First-principles data

formula	space group	case	functional	remark	result
CuAl	C2/m, No. 12	vacancy-mediated Al self-diffusion jump, Al(2d) → Al(4i), d = 2.87 Å, Δr = (0.16, -0.5, -0.04) in fractional coordinates, final site with shortest bond to Cu of 2.43 Å, monoclinic angle β = 125°	PBEsol	not checked against measurements	energy barrier E<sub>b</sub> 0.25 eV; energy barrier for the reverse jump 0.70 eV
elemental tantalum	Im-3m, No. 229	hop of a single Ge impurity into an adjacent Ta vacancy, jump distance 2.86 Å, fractional displacement (0.5, 0.5, 0.5)	RPBE	not checked against measurements	energy barrier E<sub>b</sub> 0.33 eV
Ni5Al3	Cmmm	jump of one host Ni atom into a neighboring Ni vacancy, 2.6 Å jump with fractional vector 0.28, 0, 0.5, from the 2a Ni site to the 4h Ni site, with the a axis shorter than b	RPBE	not checked against measurements	energy barrier E<sub>b</sub> 1.66 eV; energy barrier for the reverse jump 1.32 eV
gold	Fm-3m, No. 225	hop of a single Ag impurity into an adjacent Au vacancy, jump distance 2.92 Å, fractional displacement (0, 0.5, 0.5)	PBEsol	not checked against measurements	energy barrier E<sub>b</sub> 0.62 eV
ruthenium monosilicide	Pm-3m, No. 221	vacancy-mediated Ru self-diffusion jump, jump distance 2.91 Å, fractional displacement (1, 0, 0)	PBEsol	not checked against measurements	energy barrier E<sub>b</sub> 4.01 eV
Al<sub>3</sub>Ni	Pnma, No. 62	vacancy-mediated Al self-diffusion jump, 2.83 Å hop between symmetry-equivalent 8d Al sites, vector (0, -0.39, 0) in fractional coordinates	RPBE	not checked against measurements	energy barrier E<sub>b</sub> 0.83 eV
Ru	P63/mmc	jump of one solute Sb atom into a neighboring Ru vacancy, 2.7 Å jump with fractional vector 1, 1, 0	r2SCAN	not checked against measurements	energy barrier E<sub>b</sub> 0.93 eV
wolfram	Im-3m, No. 229	hop of a single Co impurity into an adjacent W vacancy, jump distance 2.74 Å, fractional displacement (0.5, 0.5, 0.5)	r2SCAN	not checked against measurements	energy barrier E<sub>b</sub> 0.92 eV
ZrSi2	Cmcm	jump of one host Zr atom into a neighboring Zr vacancy, 3.64 Å jump with fractional vector 0, -0.21, -0.5	RPBE	not checked against measurements; another atom leaves its site on the way	energy barrier E<sub>b</sub> 5.01 eV
platinum monosilicide	Pnma, No. 62	vacancy-mediated Si self-diffusion jump, jump distance 2.86 Å, fractional displacement (-0.36, -0.5, -0.17)	r2SCAN	not checked against measurements; the crystal distorts easily, so it may depend on the cell	energy barrier E<sub>b</sub> 1.05 eV
copper	Fm-3m, No. 225	hop of a single W impurity into an adjacent Cu vacancy, jump distance 2.53 Å, fractional displacement (0, 0.5, 0.5)	PBEsol	not checked against measurements	energy barrier E<sub>b</sub> 0.85 eV
molybdenum	Im-3m, No. 229	hop of a single Sb impurity into an adjacent Mo vacancy, jump distance 2.73 Å, fractional displacement (0.5, 0.5, 0.5)	r2SCAN	not checked against measurements	energy barrier E<sub>b</sub> 0.66 eV
NiSi	Pnma	jump of one host Si atom into a neighboring Si vacancy, 2.64 Å jump with fractional vector -0.36, -0.5, -0.17	r2SCAN	not checked against measurements	energy barrier E<sub>b</sub> 0.99 eV
copper dialuminide	I4/mcm, No. 140	vacancy-mediated Al self-diffusion jump, jump distance 2.7 Å, fractional displacement (-0.32, -0.32, 0)	RPBE	not checked against measurements	energy barrier E<sub>b</sub> 0.42 eV
columbium	Im-3m, No. 229	hop of a single Pd impurity into an adjacent Nb vacancy, jump distance 2.86 Å, fractional displacement (0.5, 0.5, 0.5)	r2SCAN	not checked against measurements	energy barrier E<sub>b</sub> 1.16 eV
Ru2Al3	I4/mmm	jump of one host Ru atom into a neighboring Ru vacancy, 3.08 Å jump with fractional vector 0, -1, 0	PBEsol	not checked against measurements	energy barrier E<sub>b</sub> 3.06 eV
Ag	Fm-3m	jump of one solute Cr atom into a neighboring Ag vacancy, 2.9 Å jump with fractional vector 0, 0.5, 0.5	r2SCAN	not checked against measurements	energy barrier E<sub>b</sub> 0.60 eV
lithium aluminide	Fd-3m, No. 227	vacancy-mediated Al self-diffusion jump, jump distance 2.75 Å, fractional displacement (-0.25, 0.25, 0.25)	PBEsol	not checked against measurements	energy barrier E<sub>b</sub> 0.72 eV
aluminium	Fm-3m, No. 225	hop of a single In impurity into an adjacent Al vacancy, jump distance 2.83 Å, fractional displacement (0, 0.5, 0.5)	PBEsol	not checked against measurements	energy barrier E<sub>b</sub> 0.29 eV
Mo3Si	Pm-3n	jump of one host Mo atom into a neighboring Mo vacancy, 2.99 Å jump with fractional vector 0.5, 0.25, -0.25	PBEsol	not checked against measurements	energy barrier E<sub>b</sub> 3.20 eV
niobium disilicide	P6<sub>2</sub>22, No. 180	vacancy-mediated Si self-diffusion jump, jump distance 2.84 Å, fractional displacement (0.32, -0.37, 0)	PBEsol	not checked against measurements	energy barrier E<sub>b</sub> 0.54 eV
Al5W	P6322	jump of one host Al atom into a neighboring Al vacancy, 2.75 Å jump with fractional vector 0.34, 0.34, 0.25, from the 2b Al site to the 6g Al site	r2SCAN	not checked against measurements	energy barrier E<sub>b</sub> 0.86 eV; energy barrier for the reverse jump 0.62 eV
iridium	Fm-3m, No. 225	hop of a single Ag impurity into an adjacent Ir vacancy, jump distance 2.72 Å, fractional displacement (0, 0.5, 0.5)	r2SCAN	not checked against measurements	energy barrier E<sub>b</sub> 1.03 eV
Os2Al3	I4/mmm	jump of one host Os atom into a neighboring Os vacancy, 3.11 Å jump with fractional vector 0, -1, 0	r2SCAN	not checked against measurements	energy barrier E<sub>b</sub> 3.45 eV